Calculated properties

a-InGaZnO4 at a low density of 5.24 g/cm³, O atom (neighbours Ga at 1.82 Å (which has 4 O), Ga at 1.85 Å (4 O), In at 2.29 Å (5 O)), defect-free, quenched sample 3, 1 eV broadening, energy scale calibrated to ZnO's measured peak by LAK with a full core hole on r2SCAN geometries (remark: not checked against measurements; a learned potential made the glass) => O K-edge σ_abs at peak 1 of 3 0.89 Mb, σ_peak (O K-edge, 2nd of 3 peaks) 0.99 Mb, σ_peak (O K-edge XAS, peak 3 of 3) 0.38 Mb
amorphous SiO2 surface model (OH coverage = 4.1 nm⁻²), loss peak (mostly the O-H stretch of weakly hydrogen-bonded OH bonded to Si; the lower in wavenumber of 2 such) in the infrared difference spectrum (after less before, reacting groups only, field normal to the surface, 20 cm-1 line width) of the step O-H* + O-MoCl4* → (O)2MoCl3* + HCl (earlier: MoCl5 binds at O-H and loses Cl as HCl), 1.5 nm² cell by r2SCAN+rVV10 (remark: such values missed their lab check in r2SCAN+rVV10; one small patch, and a learned potential made the glass; the product may have lower forms) => harm. freq. 3585 cm-1
bare RuAl(110), C atom (in C10H8Co; bonded to H, 2 C and Co; one of 8 alike) of reacted CoCp2 (split into C10H8Co (on Ru) and 2 × H (on Ru)), coverage 1.00 per nm² by r2SCAN on r2SCAN+rVV10 geometries (remark: other products may be lower) => Bader charge on C in the ground state -0.12 e, final-state partial charge on C from Bader analysis, including the charge of the core hole -1.21 e, extra electrons in the adsorbate's Bader volumes with the core hole relative to the ground state (overestimate of charge transfer) 0.74, spread of initial-state C 1s binding-energy shifts over like sites (maximum minus minimum) 0.20 eV
AsIn, In vacancy, charge -3, no free-carrier scattering, 1e20 defects/cm³ by PBEsol (partly with r2SCAN force constants) + T-matrix and Boltzmann transport (remark: the same calculation in r2SCAN missed its lab check on dopants that give free carriers; the defect's scattering is probably a little low; from a small supercell, whose images affect the defect strongly; the host's gap nearly or wholly closes in this functional; a lower structure may have been missed; this charge state may not be the stable one) => lattice thermal conductivity suppression (1 − κL/κL,0) at room temperature 65 %, defect contribution to the thermal resistivity at room temperature 91 m K/kW
gaseous Ta(NtBu)H, name: (tert-butylimido)hydridotantalum by ωB97M-V//ωB97X-D3(BJ) (remark: a ground state's spin is unsure; spin-contaminated; lacks the spin-orbit correction) => lowest-energy spin multiplicity 1
reaction Al(iPr-amd)Cl* → AlCl* + iPr-amd* on Al-terminated θ-CuAl2(001), iPr-amd: N,N'-diisopropylacetamidinate by harmonic transition-state theory on RPBE//rev-vdW-DF2 => log₁₀ of the forward rate constant kf (s⁻¹) at 200 °C 7.4, log₁₀ of the forward rate constant kf (s⁻¹) at 300 °C 8.5, log₁₀ of the forward rate constant kf (s⁻¹) at 400 °C 9.3, 300 °C reverse rate constant per site at unit coverages, log10(k/s⁻¹) 5.9
a-Al2O3 with 7.2 F/nm², ligand transfer F* + SiCl3(CH3) → Cl* + SiFCl2(CH3), which hands Cl to a top Al atom (originally bonded to 2 O and 2 F), 1.11 nm² cell by r2SCAN+rVV10 (remark: not checked against measurements; one patch of a glass that a learned potential made; the surface is metastable, as it has a lower form) => ΔE_ads before reaction (negative if bound) -0.70 eV, reaction energy from the separated reactants to the separated products -0.29 eV, ΔE_rxn (separated reactants → adsorbed products, before desorption) -0.77 eV, desorption energy of the gaseous reaction product 0.49 eV
Al2O3 on Al0.25Ga0.75N(0001), N atom (bonded to 1 Al at 1.87 Å and 3 Ga at 1.94 to 1.97 Å; 3.3 Å from the defect's centre; 6.1 Å into the Al0.25Ga0.75N from the interface at the N face (000-1) of Al0.25Ga0.75N) at an N vacancy (charge 0; spin moment 1 μB; 6.1 Å into the Al0.25Ga0.75N from the interface at the N face (000-1) of Al0.25Ga0.75N) in a stack by PBEsol ΔSCF on HSE06 geometries (remark: atoms' shifts narrowly missed their lab check; one small model of the interface; the glass has partly ordered) => initial-state term of ΔEB(N 1s) relative to the same atom in the defect-free model -0.13 eV, final-state relaxation contribution to the N 1s BE shift vs. the same atom with no defect -0.14 eV
Cl-terminated Si(001)-(2×1), reaction GeH4(g) + Cl* → H* + GeH3Cl(g) (exchange with a surface group; the two bonds swap partners) at a surface Ge atom next to Si, 2.36 nm² cell by HSE06-D3(BJ)//r2SCAN+rVV10 (remark: not checked against measurements) => adsorption energy of the reactant before it reacts (negative values mean binding) -0.19 eV, reaction energy from separated reactants to separated products 0.04 eV, ΔE_rxn from the separated reactants to the adsorbed products, prior to desorption -0.02 eV, energy cost of desorbing the gaseous product from the surface 0.07 eV
bare Ru(0001) slab, reaction [C5H14NSi]* + Ru(EtCp)2 → EtCp* + [C5H14NSi]Ru(EtCp)* (Ru(EtCp)2 = bis(ethylcyclopentadienyl)ruthenium) at a full inhibitor layer of (dimethylamino)trimethylsilane (bound by SiMe3(NMe2) → SiC5H14N* + ½ H2; 1.9 per nm²), 1.57 nm² cell by rev-vdW-DF2//r2SCAN+rVV10 (remark: not checked against measurements; from a constrained structure, not a true saddle) => ETS relative to the separated reactants 4.56 eV, activation energy from the adsorbed state 5.12 eV
cubic BP, Sn atom occupying a P lattice site, with the pure elements as reservoirs by DFT-HSE06 (remark: not checked against measurements) => defect formation energy at mid-gap 3.68 eV, q minimizing the formation energy E_f(q) at EF = Eg/2 above the VBM -1 e, charge-state 0 formation energy (EF at the VB maximum) 4.20 eV, charge-state -1 formation energy (EF at the VB maximum) 4.66 eV
gaseous Ti(C5Me5), name: (pentamethylcyclopentadienyl)titanium by binary-encounter-Bethe (BEB) theory on Hartree-Fock orbitals with an ωB97M-V threshold (remark: not checked against measurements; Hartree-Fock's electronic state may differ from DFT's; a ground state's spin is unsure) => total electron-impact ionization cross section at 50 eV 27.1 Å², total electron-impact ionization cross section at 70 eV 28.2 Å², total electron-impact ionization cross section at 100 eV 27.2 Å², total electron-impact ionization cross section at 200 eV 21.3 Å², total electron-impact ionization cross section at 500 eV 12.5 Å², total electron-impact ionization cross section at 1000 eV 7.56 Å²
titanium-doped P6₃mc ZnO with 2.08% substitution on the zinc sublattice (8.8×10²⁰ dopant atoms/cm³), periodic array of neutral dopants, at the undoped r2SCAN lattice, no spin-orbit coupling by TASK on r2SCAN geometries (remark: not checked against measurements) => computed band gap Eg of the undoped host 2.066 eV
wurtzite AlN with Sc on 33.3% of the cation sites, (0001) film at +3% biaxial strain, one quasi-random Al32Sc16N48 cell, uniform polarization reversal through the layered hexagonal structure by DFT-r2SCAN => Ps along c (ΔP/2) 88.4 μC/cm²
gaseous Zr(OMe)3(SMe), name: (methanethiolato)trimethoxozirconium by binary-encounter-Bethe (BEB) theory on Hartree-Fock orbitals with an ωB97M-V threshold (remark: not checked against measurements; Hartree-Fock's electronic state may differ from DFT's) => Maxwell-averaged electron ionisation rate coefficient ⟨σv⟩ at Te = 2 eV 7.1e-16 m³/s, Maxwell-averaged electron ionisation rate coefficient ⟨σv⟩ at Te = 3 eV 5e-15 m³/s, Maxwell-averaged electron ionisation rate coefficient ⟨σv⟩ at Te = 5 eV 3.1e-14 m³/s, Maxwell-averaged electron ionisation rate coefficient ⟨σv⟩ at Te = 10 eV 1.6e-13 m³/s
am-HfO2 with a surface OH concentration of 6.7 per nm², C atom (in C4H10Al; bonded to 2 H, C and Al; one of 2 alike) of the adsorbed product of the step O-H* + AlEt3 → O-AlEt2* + C2H6, coverage 0.84 per nm² by r2SCAN ΔSCF on r2SCAN+rVV10 geometries (remark: its lab check passed, but had no case like this; one small patch, and a learned potential made the glass; the product may have lower forms) => C 1s XPS binding energy referred to the vacuum level of the surface before adsorption and calibrated to a single measured peak 287.54 eV